Calculated properties

formula & space group & system & functional & result \\
\hline
RhCo₂Ni₃Al₆ & No. 123 & neutral Ni vacancy defect (Vac_Ni) (site 1 of 2), 48-atom cell & PBEsol & N(E) within ~0.4 eV of EF 0.468 states/eV per atom; spin polarization P close to the Fermi level 5.13 %; M_tot per cell 3.097 Bohr magnetons; largest single-site spin moment (m_max) 0.430 Bohr magnetons \\
SrPdIn & Pnma & (001) surface, 4.2 Å film & vdW-DF-cx & WF 1.79 eV \\